DFT results

Task: estimate the HSE06 result for ordered CdS$_{0.125}$Se$_{0.875}$ (P3m1).
Answer: calculated maximum gap around the Fermi energy 1.587 eV and calculated ε(lowest unoccupied) − ε(highest occupied) 1.587 eV

Task: estimate the r2SCAN result for P substituting for O (site 3 of 4) in La3AlO6 (Cmc21) (1 in 24).
Answer: calculated maximum gap around the Fermi energy 2.341 eV and calculated ε(lowest unoccupied) − ε(highest occupied) 0.961 eV

Q: What does HSE06 give for a neutral Be vacancy (V$_{\mathrm{Be}}$) in SrBe$_2$PAs (I4mm) (simulation box of 25 atoms) (remark: doubtful: the moment doesn't fit the electron count, so bands are partly filled on this k-mesh)?
A: The calculated maximum gap around the Fermi energy is 0.951 eV, the calculated ε(lowest unoccupied) − ε(highest occupied) is 0.000 eV, the net spin magnetisation per cell is 0.999 μ_B and the highest spin moment of any atom is 0.120 μ_B.

Q: What does rVV10 give for Se substituting for Hg in montroydite (HgO) (Pnma) (1 in 16)?
A: The calculated maximum gap around the Fermi energy is 0.585 eV and the calculated ε(lowest unoccupied) − ε(highest occupied) is 0.224 eV.
When undoped HgO (montroydite, Pnma) is measured, the band gap is 1.9 eV.

Q: What does N12-SX give for Ti-site vanadium (site 3 of 3) in ordered MgHf$_{0.5}$Ti$_{1.5}$O$_5$ (Cm) (16.7% V doping)?
A: The calculated maximum gap around the Fermi energy is 3.432 eV, the calculated ε(lowest unoccupied) − ε(highest occupied) is 3.432 eV, the net spin magnetisation per cell is 1 μ_B and the highest spin moment of any atom is 0.937 μ_B.

Q: What does HSE06+D3(BJ) give for S-site Br (Br$_{\mathrm{S}}$) in MoSTe (Pnma) (on 1 of 8 sublattice sites)?
A: The calculated maximum gap around the Fermi energy is 0.897 eV and the calculated ε(lowest unoccupied) − ε(highest occupied) is 0.000 eV.

Q: What does B3LYP give for Sn substituting for Si (site 3 of 3) in SrSiO3 (P-1) (1 in 6)?
A: The calculated maximum gap around the Fermi energy is 5.075 eV and the calculated ε(lowest unoccupied) − ε(highest occupied) is 5.075 eV.

Q: What does HISS give for CaTiGeO$_5$ (C2/c)?
A: The calculated maximum gap around the Fermi energy is 5.399 eV and the calculated ε(lowest unoccupied) − ε(highest occupied) is 5.399 eV.

Task: estimate the v2-sregTM result for Al-site Pb (Pb$_{\mathrm{Al}}$) (site 3 of 3) in ZnAl$_6$SnN$_8$ (P$\bar{4}$2m) (on 1 of 12 sublattice sites) (remark: doubtful: the moment doesn't fit the electron count, so bands are partly filled on this k-mesh).
Answer: calculated maximum gap around the Fermi energy 0.867 eV and calculated ε(lowest unoccupied) − ε(highest occupied) 0.000 eV

Task: estimate the r2SCAN result for In$_7$GaGeP$_7$ (P1) (widely separated impurity pair).
Answer: calculated maximum gap around the Fermi energy 0.522 eV and calculated ε(lowest unoccupied) − ε(highest occupied) 0.000 eV

Q: What does r²SCANh give for SnGe7Se8 (Pm)?
A: The calculated maximum gap around the Fermi energy is 1.387 eV and the calculated ε(lowest unoccupied) − ε(highest occupied) is 1.387 eV.

Q: What does r2SCAN give for BeCdZn$_2$S$_4$ (Cm)?
A: The calculated maximum gap around the Fermi energy is 2.536 eV and the calculated ε(lowest unoccupied) − ε(highest occupied) is 2.536 eV.

Q: What does HSE06+D3(BJ) give for a neutral Se-on-Sb antisite (Se$_{\mathrm{Sb}}$) (site 2 of 3) in ScSb$_3$Se$_6$ (P1) (simulation box of 30 atoms)?
A: The calculated maximum gap around the Fermi energy is 0.286 eV and the calculated ε(lowest unoccupied) − ε(highest occupied) is 0.000 eV.

Q: What does rVV10 give for W2VReS8 (tungsten vanadium rhenium sulfide) (Pmm2, no. 25)?
A: The calculated maximum gap around the Fermi energy is 0.473 eV and the calculated ε(lowest unoccupied) − ε(highest occupied) is 0.473 eV.

Task: estimate the DD-PBE0 result for Zr substituting for Ti (site 2 of 2) in Bi2Ti4O11 (C2/m) (1 in 8).
Answer: calculated maximum gap around the Fermi energy 3.596 eV and calculated ε(lowest unoccupied) − ε(highest occupied) 3.596 eV
Measurements on undoped Bi2Ti4O11 (monoclinic, C2/c) find an optical gap of 3.24 eV (powder, UV-Vis diffuse reflectance).

Q: What does DD-r²SCANH give for a neutral La vacancy (V$_{\mathrm{La}}$) (site 1 of 3) in La$_3$LuO$_6$ (Pm) (simulation box of 30 atoms) (remark: doubtful)?
A: The calculated maximum gap around the Fermi energy is 3.153 eV.